compound  space group  case  theory  result
VO (vanadium monoxide)  -  (11-20) surface slab, thickness of about 9 Å, with substitution of the outermost O by Se  GGA-PBEsol  ⟨dNN⟩ 2.089 Å; distance between the outermost atomic planes 9.714 Å; substituent–host NN distance in the slab 2.372 Å
W6Ag(10-11)  R-3, #148  7.8 Å thick film  r2SCAN meta-GGA  ⟨dNN⟩ 2.574 Å; height difference between the highest and lowest nuclei in the film 6.905 Å; minimum nearest-neighbour distance 2.469 Å
NiSn3  P63/m  (0001) surface, 4.0 Å film  r2SCAN meta-GGA  ⟨dNN⟩ 2.574 Å; height difference between the highest and lowest nuclei in the film 1.981 Å; minimum nearest-neighbour distance 2.574 Å
Sc2Te  -  (100) film, about 8 Å thick, with Al for the outermost Sc  GGA-PBEsol  ⟨dNN⟩ 2.873 Å; distance between the outermost atomic planes 5.354 Å; substituent–host NN distance in the slab 2.753 Å